Simulation summary

O vacancy with 2 La in place of 2 Hf beside it near the interface of orthorhombic HfO2(100) on amorphous SiO2, located 0.7 Å inside the orthorhombic HfO2 layer from interface 1 | HISS (remark: one site in one model; includes a wider rearrangement of the stack; the same calculation in HSE06 missed its lab check) | Fermi energy, from the orthorhombic HfO2 VBM, at which charge states 0 and -2 are equally stable: 6.23 eV